Computed values

compound, case, method, remark, result
Rh(C2H4)(PF3)2 adsorbed on Rh(111), -, rev-vdW-DF2, this method missed its lab check, "ΔE_f (vs. Rh(s), CH4(g), HF(g), PH3(g), H2(g)) -3.64 eV"
perovskite CaTiO3 with 1 Ta for Ti and 1 N for O in 8 formula units, "lowest arrangement found, stress-free, space group P1", PBEsol, not checked against measurements, lowest optical phonon frequency ω(Γ) for the 40-atom cell with no LO-TO correction 55 cm^-1; maximum zone-center optical frequency ω_max for the 40-atom cell excluding LO-TO splitting 905 cm^-1
the reaction Ni(CO)2* → Ni(CO)* + CO* on Ni/Si-terminated NiSi(010) (axes b < a < c), -, harmonic transition-state theory on optB88-vdW//rev-vdW-DF2, the same calculation in rev-vdW-DF2 missed its lab check on barriers, "log10 of the rate constant of the forward reaction in s⁻¹ at 200 °C 12.2; log10 of the rate constant of the forward reaction in s⁻¹ at 300 °C 12.3; log10 of the rate constant of the forward reaction in s⁻¹ at 400 °C 12.3; log10(k_rev/s⁻¹) at 300 °C, per site at unit coverages 9.6"
Mg-Zr co-doped wurtzite GaN with 16.7% Mg and 16.7% Zr on the cation sites, "(0001) thin film under 0% biaxial strain, one quasirandom Ga32Mg8Zr8N48 supercell", HSE06 on r²SCAN+rVV10 geometries, this method missed its lab check, computed E_gap (counting any defect levels) 2.94 eV
Al(C2H5)F* → Al(C2H5)* + F* on the Al-terminated Al3Ta(110) surface, -, rev-vdW-DF2, this method missed its lab check; the top lies below the separated reactants or products, activation energy from the adsorbed reactant 0.57 eV
SiO2(101) surface in the α-cristobalite phase with a silanol number of 4.9 OH/nm² (single silanols), "etch step (*O)SiF3 + HCl(g) → *OH + SiClF3(g) (HCl breaking the last Si-O back bond), 1.63 nm² slab model", HSE06-D3(BJ)//r²SCAN+rVV10, r2SCAN+rVV10 missed its lab check on barriers, forward barrier from the adsorbed state 1.23 eV; relative TS energy (separated reactants = 0) 0.82 eV; reverse activation energy relative to the adsorbed products 0.62 eV
gas-phase dissociative electron attachment e⁻ + SnCpCl3 → SnCpCl2⁻ (rearranged) + Cl, -, PBE0-D3(BJ)//ωB97X-D3(BJ), not checked against measurements, thermochemical onset at 0 K -0.09 eV
decomposition of surface-bound MoOCl4 to surface-bound MoOCl3 and chlorine adatom on Mo(321), -, harmonic transition-state theory on RPBE//rev-vdW-DF2, it probably has a faster way to split; further bonds break past the saddle, "log10 of the rate constant of the forward reaction in s⁻¹ at 200 °C 12.2; log10 of the rate constant of the forward reaction in s⁻¹ at 300 °C 12.3; log10 of the rate constant of the forward reaction in s⁻¹ at 400 °C 12.4; log10(k_rev/s⁻¹) at 300 °C, per site at unit coverages -3.3; log10 of the fraction of gas-phase collisions with the surface that lead to reaction at 300 °C 0.0"
gaseous GaCl2(SMe), name: dichloro(methanethiolato)gallium, ωB97M-V//ωB97X-D3(BJ), -, Ga(4s) character of the attached electron's orbital at the anion's equilibrium geometry 32 %; Ga(4p) character of the attached electron's orbital at the anion's equilibrium geometry 23 %; Cl(3p) character of the attached electron's orbital at the anion's equilibrium geometry 19 %; S(3p) character of the attached electron's orbital at the anion's equilibrium geometry 18 %; fraction of the relaxed anion's excess-electron orbital outside the occupied free-atom shells 8 %; rms radius of the anion orbital holding the extra electron after geometry relaxation 2.2 Å
the gas-phase dissociative ionization e⁻ + SiF3(OSiH3) → SiF2(OSiH3) + F⁺ + 2 e⁻, -, ωB97M-V//ωB97X-D3(BJ), not checked against measurements, thermochemical onset at 0 K 24.49 eV
a-InGaZnO (In:Ga:Zn = 1:1:2), "O atom (neighbours Zn at 1.84 Å (which has 3 O), Zn at 1.97 Å (4 O), Zn at 1.98 Å (5 O); 3.31 Å from the defect) at an O vacancy (charge +1; the missing O was bonded to 2 In and 2 Zn; nearest metals Zn at 2.0 Å, In at 2.1 Å, In at 2.3 Å, Zn at 2.4 Å and In at 3.2 Å)", r2SCAN, a learned potential made the glass; this form is never the stable one in HSE06, s-projected atomic spin population (PAW sphere) 0.003 electrons; α minus β p-electron population in the atom's PAW sphere 0.052 electrons
decomposition of surface-bound CH3C(O)CHC(O)CH2O to surface-bound CH3C(O)CHC(O)CHO and hydrogen adatom on Cu(111), -, harmonic transition-state theory on optB88-vdW//rev-vdW-DF2, the same calculation in rev-vdW-DF2 missed its lab check on barriers, "log10 of the rate constant of the forward reaction in s⁻¹ at 200 °C 5.0; log10 of the rate constant of the forward reaction in s⁻¹ at 300 °C 6.5; log10 of the rate constant of the forward reaction in s⁻¹ at 400 °C 7.5; log10(k_rev/s⁻¹) at 300 °C, per site at unit coverages 9.5"